Calculated properties

We ran PBEsol+D3(BJ) on a two-dimensional structure of ordered GaTe0.5Se0.5 (two layers, turned 180°, Se over Te) and found that its bilayer E_bind per unit area is 0.321 J m⁻².